- ScSeO3Cl [P2_1/m, No. 11]: DFT (PBEsol) (remark: doubtful) mean electron mass 1.52 m_e
- CrSe2 [Pa-3, No. 205]: DFT (PBEsol) lowest optical phonon at the zone centre (negative if imaginary) 92.96 cm⁻¹
- SrCa2P2 [P-3m1, No. 164]: mBEEF hole mass (harmonic mean over directions) 0.884 m_e
- Rb2LiIrO6 [Fm-3m, No. 225]: vdW-DF-cx calculated band gap 0.19 eV
- TiCoZn [Cmcm, No. 63], on the lattice of ZrCoZn: hybrid DFT (HSE06) (remark: without LO-TO splitting) top optical phonon 251 cm-1
- MnZnSe2 [P-4m2, No. 115]: LDA (VWN) (remark: not the ground state; doubtful: the gap is so narrow that the bands may be crossed or inverted) calculated band gap 0.13 eV
- NbTi5C6 [P-3m1, No. 164]: HISS lowest optical phonon at the zone centre (negative if imaginary) 115.2 cm⁻¹
- CuZn2AlS4 [I-42m, No. 121]: DFT (r2SCAN) energy of formation -0.99 eV/atom
- Sn4SSe2Te [P2/m, No. 10]: hybrid DFT (HSE06) energy of formation -0.32 eV/atom
- Nb3Mo5 [Fmmm, No. 69]: DFT (r2SCAN) density of states within about 0.2 eV of the Fermi level 0.474 states/eV per atom
- B4 MgSe, +2.4% biaxial strain in the (11-20) plane: r²SCAN-L energy relative to the unstrained cell 6.972 meV/atom, mean in-plane stress, positive in tension 1.915 GPa
- InGaSTe [Pm], +2% biaxial strain in the (001) plane: DFT (PBEsol) (remark: doubtful) static permittivity 20.0
- Rb2SrCdAs2 [P-4m2, No. 115]: DFT (PBEsol) elastic constant C13 14.23 GPa, elastic constant C33 37.13 GPa, elastic constant C44 8.77 GPa, Poisson's ratio (Hill average) 0.275, longitudinal speed of sound in a polycrystal 3.057 km/s, transverse speed of sound in a polycrystal 1.702 km/s
- ZnTlAlSe3Te [P1, No. 1], -0.5% biaxial strain in the (001) plane: B3LYP calculated band gap 1.60 eV
- CaCo2Si2 [I4/mmm, No. 139], +1.2% biaxial strain in the (001) plane: DFT (PBEsol) (remark: without LO-TO splitting) top optical phonon 391 cm-1
- ZnSnSSe [Cm]: DFT (PBEsol) bulk modulus 13 GPa